Simulation summary

crystal, space group, system, method, surface energy γ [J m⁻²]
K3In4Bi4, Immm, (112) surface, r2SCAN+rVV10, 0.40
Y2AlGe3, Pnma, (100) surface, r²SCAN, 0.81
tetragonal Co₂Ge₂La(103), I4/mmm, -, r²SCAN, 1.14
L21 Ag₂InPr(110), -, -, r²SCAN, 1.06